a free-standing (111) film of 5 cation layers cut from monoclinic (P21/c) Hf0.5Zr0.5O2, Hf and Zr in alternate planes, 1×2 cell, bare
functional: r2SCAN+rVV10
remark: not checked against measurements
mean Bader charge of the cations in cation layer 1, counted inward from the surface and averaged over the two faces: 2.62 e
mean Bader charge of the cations in cation layer 2, counted inward from the surface and averaged over the two faces: 2.67 e
mean Bader charge of the cations in cation layer 3, counted inward from the surface and averaged over the two faces: 2.66 e

interstitial O at the coincidence interface of B20 CoSi(001) with bcc Ta(110), A = 1.15 nm² per solute, coincidence lattice of 6:15 surface meshes, azimuthal rotation 1°, Ta strained by 2.7% and -3.2%
functional: RPBE
remark: the same calculation in r2SCAN missed its lab check; an idealized interface, with no sites tried inside the Ta; the interface was relaxed in a higher electronic state; the host has moments that may be an artifact; the conductor would break within itself first
Rice-Wang change in cleavage work per impurity atom (negative when embrittling), impurity left on the Ta side of the cleaved interface: -1.33 eV

amorphous InGaZnO_x (In/Ga/Zn molar ratio 10/1/1), O atom (neighbours In at 2.11 Å (which has 5 O), In at 2.23 Å (6 O), In at 2.25 Å (5 O), In at 2.42 Å (5 O); 2.62 Å from the defect) at an O vacancy (charge 0; the missing O was bonded to 3 In; nearest metals In at 1.8 Å, In at 1.8 Å, In at 3.0 Å, In at 3.2 Å and In at 3.5 Å), 1 eV smearing, energy calibration from the experimental ZnO peak position
functional: r2SCAN with a full core hole
remark: such values missed their lab check; a learned potential made the glass
oxygen K-edge XAS onset (0.25 Mb cross-section threshold): 531.06 eV
normalized first moment of the O K-edge XAS spectrum over 528–548 eV: 537.99 eV
E_peak (O K-edge XAS, peak 1 of 3): 533.0 eV
absorption peak position E_peak at the O K edge (peak 2 of 3): 535.7 eV
O K-edge absorption peak energy (3rd of 3 peaks): 537.9 eV

Dy-doped polar orthorhombic ZrO2 (Pca2₁) with Dy on 12.5% of cation sites and charge-compensating vacancies on 3.12% of O sites, zero stress, single Zr28Dy4O62 SQS, single domain, axis 1 ∥ long axis, axis 3 ∥ P (fluorite reference)
functional: HSE06
remark: not checked against measurements; a more distorted form of the stress-free polar phase is lower
elastic constant C11: 325 GPa
elastic constant C22: 369 GPa
elastic constant C33: 382 GPa
elastic constant C23: 132 GPa
elastic constant C13: 106 GPa
elastic constant C12: 131 GPa